When HfO2:(Al,Mo) in the polar Pca2₁ phase, on 12.5% and 6.25% of cation sites respectively (σ = 0, Hf26Al4Mo2O64 SQS (one configuration), homogeneous P reversal through Pbcm, O anions traversing the metal planes) is calculated with PBEsol (remark: not checked against measurements), the ΔE_sw (switching barrier) is 170.8 meV per formula unit, the energy of the switched state relative to the initial state, with the dopant sites unchanged is 1.2 meV per formula unit and the half of the polarisation reversal 2P_s along the c-axis is 80.9 μC cm⁻².
We ran LDA on polar orthorhombic (Pca21) Hf0.5Zr0.5O2 with Sc on 12.5% of the cation sites and compensating vacancies on 3.12% of the O sites ((001) film at 0% biaxial strain, one quasi-random Hf14Zr14Sc4O62 cell, uniform polarization reversal with oxygen crossing the cation planes, through Pbcm) (remark: not checked against measurements) and found that its ΔE_sw (switching barrier) is 186.0 meV per formula unit, its energy of the switched state relative to the initial state, with the dopant sites unchanged is 16.9 meV per formula unit and its half of the polarisation reversal 2P_s along the c-axis is 75.9 μC cm⁻².
We ran r2SCAN on Sc-substituted polar orthorhombic HfO2 with Sc on 12.5% of cation sites and 3.12% of the O sites vacant to compensate it (biaxially strained (-2%) (111) film, single Hf28Sc4O62 SQS, coherent polarization reversal by exchange of the polar and nonpolar spacer layers) (remark: not checked against measurements) and found that its ΔE_sw (switching barrier) is 72.7 meV per formula unit, its energy of the switched state relative to the initial state, with the dopant sites unchanged is 43.2 meV per formula unit and its half of the polarisation reversal 2P_s along the c-axis is 49.5 μC cm⁻².
When HfO2:(Y,Nb) in the polar Pca2₁ phase, on 6.25% and 6.25% of cation sites respectively (biaxially strained (0%) (001) film, single Hf28Y2Nb2O64 SQS, coherent polarization reversal through the tetragonal structure) is calculated with HSE06 on r2SCAN+rVV10 geometries (remark: not checked against measurements), the ΔE_sw (switching barrier) is 61.8 meV per formula unit.
When HfO2:(La,P) in the polar Pca2₁ phase, on 3.12% and 3.12% of cation sites respectively (σ = 0, Hf30LaPO64 SQS (one configuration), homogeneous P reversal through Pbcm, O anions traversing the metal planes) is calculated with PBEsol (remark: not checked against measurements), the ΔE_sw (switching barrier) is 166.6 meV per formula unit, the energy of the switched state relative to the initial state, with the dopant sites unchanged is 6.1 meV per formula unit and the half of the polarisation reversal 2P_s along the c-axis is 73.3 μC cm⁻².
We ran PBEsol on Be-substituted polar orthorhombic HfO2 with Be on 3.12% of cation sites and 1.56% of the O sites vacant to compensate it (biaxially strained (+2%) (111) film, single Hf31BeO63 SQS, coherent polarization reversal by exchange of the polar and nonpolar spacer layers) (remark: not checked against measurements; another path to the same state is lower) and found that its ΔE_sw (switching barrier) is 72.4 meV per formula unit.
We ran r2SCAN+rVV10 on Zn-substituted polar orthorhombic ZrO2 with Zn on 3.12% of cation sites and 1.56% of the O sites vacant to compensate it (biaxially strained (-2%) (111) film, single Zr31ZnO63 SQS, coherent polarization reversal by exchange of the polar and nonpolar spacer layers) (remark: not checked against measurements) and found that its ΔE_sw (switching barrier) is 39.0 meV per formula unit, its energy of the switched state relative to the initial state, with the dopant sites unchanged is 26.9 meV per formula unit, its half of the polarisation reversal 2P_s along the c-axis is 54.1 μC cm⁻² and its out-of-plane component of the spontaneous polarization (P_s) is 32.3 μC cm⁻².
We ran HSE06 on r2SCAN+rVV10 geometries on AlN (wurtzite), Zn content 16.7% and Zr content 16.7% of cation sites ((0001)-oriented film at +1% biaxial strain, single Al32Zn8Zr8N48 special quasirandom structure, lowest unconstrained polarization-switching path found for 48 formula units) (remark: not checked against measurements) and found that its ΔE_sw (switching barrier) is 65.7 meV per formula unit.
We ran r2SCAN+rVV10 on Hf0.5Zr0.5O2:(Ca,Ta) in the polar Pca2₁ phase, on 3.12% and 6.25% of cation sites respectively (σ = 0, Zr15Hf14Ta2CaO64 SQS (one configuration), homogeneous P reversal through Pbcm, O anions traversing the metal planes) (remark: not checked against measurements) and found that its ΔE_sw (switching barrier) is 144.6 meV per formula unit, its energy of the switched state relative to the initial state, with the dopant sites unchanged is -0.6 meV per formula unit and its half of the polarisation reversal 2P_s along the c-axis is 67.1 μC cm⁻².
We ran HSE06 on r2SCAN+rVV10 geometries on Pca2_1 Hf0.5Zr0.5O2:(La,Gd) with 3.12% La and 3.12% Gd on the cation sublattice and 1.56% charge-compensating V_O on the O sublattice (unstressed, one Hf15Zr15LaGdO63 SQS, +P to −P along the lowest unconstrained path located, 32 f.u. switched) (remark: not checked against measurements) and found that its ΔE_sw (switching barrier) is 35.5 meV per formula unit.
We ran r2SCAN on polar orthorhombic (Pca21) HfO2 with La on 6.25% of the cation sites and compensating vacancies on 1.56% of the O sites, with the dopants filling adjacent cation planes in turn, normal to the polar phase's b axis (zero stress, Hf30La2O63 supercell, homogeneous polarization switching via the tetragonal phase) (remark: not checked against measurements; the tetragonal structure is distorted) and found that its ΔE_sw (switching barrier) is 70.6 meV per formula unit, its energy of the switched state relative to the initial state, with the dopant sites unchanged is 26.6 meV per formula unit and its half of the polarisation reversal 2P_s along the c-axis is 46.4 μC cm⁻².
When HfO2:(Al,Nb) in the polar Pca2₁ phase, on 6.25% and 6.25% of cation sites respectively (biaxially strained (-2%) (001) film, single Hf28Al2Nb2O64 SQS, coherent polarization reversal by exchange of the polar and nonpolar spacer layers) is calculated with r2SCAN (remark: not checked against measurements), the ΔE_sw (switching barrier) is 83.5 meV per formula unit, the energy of the switched state relative to the initial state, with the dopant sites unchanged is 9.7 meV per formula unit and the half of the polarisation reversal 2P_s along the c-axis is 55.4 μC cm⁻².
When ZrO2:(La,Ta) in the polar Pca2₁ phase, on 6.25% and 6.25% of cation sites respectively ((001) epitaxial film, biaxial strain of -2%, alloy modelled by one Zr28La2Ta2O64 SQS, spatially uniform switching by oxygen transit through the metal planes, via Pbcm) is calculated with r2SCAN+rVV10 (remark: not checked against measurements), the ΔE_sw (switching barrier) is 104.3 meV per formula unit, the energy of the switched state relative to the initial state, with the dopant sites unchanged is -0.1 meV per formula unit and the half of the polarisation reversal 2P_s along the c-axis is 66.2 μC cm⁻².
When wurtzite ZnS doped with 41.7% Mg on the cation sites (unstressed, one Zn28Mg20S48 SQS, +P to −P along the lowest unconstrained path located, 48 f.u. switched) is calculated with r2SCAN (remark: not checked against measurements), the ΔE_sw (switching barrier) is 64.8 meV per formula unit.
When wurtzite Zn0.67Mg0.33O with aluminum substituted on 8.33% of cation sites and a compensating cation-vacancy concentration of 4.17% of cation sites (σ = 0, Zn26Mg16Al4O48 SQS (one configuration), homogeneous P reversal, wurtzite → h-BN-like → inverted wurtzite) is calculated with r2SCAN+rVV10 (remark: not checked against measurements), the ΔE_sw (switching barrier) is 32.2 meV per formula unit and the energy of the switched state relative to the initial state, with the dopant sites unchanged is 18.9 meV per formula unit.
When AlN (wurtzite), Zn content 8.33% and Zr content 8.33% of cation sites (Al40Zn4Zr4N48 SQS (one configuration), (0001) film strained biaxially by +3%, homogeneous +P to -P or reverse switching through the layered hexagonal structure) is calculated with LDA (remark: not checked against measurements), the ΔE_sw (switching barrier) is 142.2 meV per formula unit, the energy of the switched state relative to the initial state, with the dopant sites unchanged is -3.0 meV per formula unit and the half of the polarisation reversal 2P_s along the c-axis is 108.8 μC cm⁻².
We ran r2SCAN on AlN (wurtzite), Li content 8.33% and Si content 16.7% of cation sites (unstressed, one Al36Si8Li4N48 SQS, +P to −P along the lowest unconstrained path located, 48 f.u. switched) (remark: not checked against measurements) and found that its ΔE_sw (switching barrier) is 89.0 meV per formula unit.
When Tb-substituted polar orthorhombic HfO2 with Tb on 6.25% of cation sites and 1.56% of the O sites vacant to compensate it (zero stress, single Hf30Tb2O63 SQS, homogeneous polarization switching via the tetragonal phase) is calculated with PBEsol (remark: not checked against measurements; the tetragonal structure is distorted), the ΔE_sw (switching barrier) is 63.6 meV per formula unit, the energy of the switched state relative to the initial state, with the dopant sites unchanged is 18.9 meV per formula unit and the half of the polarisation reversal 2P_s along the c-axis is 49.5 μC cm⁻².
When Gd-substituted polar orthorhombic HfO2 with Gd on 6.25% of cation sites and 1.56% of the O sites vacant to compensate it (biaxially strained (-2%) (001) film, single Hf30Gd2O63 SQS, coherent polarization reversal by exchange of the polar and nonpolar spacer layers) is calculated with LDA (remark: not checked against measurements), the ΔE_sw (switching barrier) is 60.5 meV per formula unit, the energy of the switched state relative to the initial state, with the dopant sites unchanged is 26.2 meV per formula unit and the half of the polarisation reversal 2P_s along the c-axis is 56.0 μC cm⁻².
When Ga-substituted polar orthorhombic ZrO2 with Ga on 6.25% of cation sites and 1.56% of the O sites vacant to compensate it ((001) epitaxial film, biaxial strain of +1%, alloy modelled by one Zr30Ga2O63 SQS, spatially uniform switching by oxygen transit through the metal planes, via Pbcm) is calculated with LDA (remark: not checked against measurements), the ΔE_sw (switching barrier) is 128.8 meV per formula unit, the energy of the switched state relative to the initial state, with the dopant sites unchanged is 8.7 meV per formula unit and the half of the polarisation reversal 2P_s along the c-axis is 71.3 μC cm⁻².